First-principles data

- CoPt2PdGe4 (Pm, #6): rMS-RPBEl density of states N(E) averaged over approximately EF ± 0.2 eV 0.315 states/eV per atom